Computed values

crystal  system  theory  remark  anharmonic wavenumber (Morse estimate) [cm-1]
β-Si₃N₄(0001) with NH₂ and NH coverages of 6.0 and 6.0 nm⁻²  band of the antisymmetric N-H stretch of hydrogen-bonded NH2 bonded to Si (one mode per cell) at the reacting site after the step N-H* + Hf(NEtMe)4 → N-Hf(NEtMe)3* + HNEtMe, 1.5 nm² cell  r2SCAN+rVV10  such values missed their lab check in r2SCAN+rVV10; the product may have lower forms; rough for a hydrogen-bonded group  3405
SiO₂(101) (α-cristobalite, 4.9 single silanols/nm²)  band of the O-H stretch of hydrogen-bonded OH bonded to Si (the lower in wavenumber of 2 such; one mode per cell) at the reacting site after the step O-SiH2I* + H2O → O-SiH2(OH)* + HI (earlier: SiH2I2 binds at O-H and loses I as HI), 1.6 nm² cell  r2SCAN+rVV10  such values missed their lab check in r2SCAN+rVV10; the product may have lower forms; rough for a hydrogen-bonded group  3200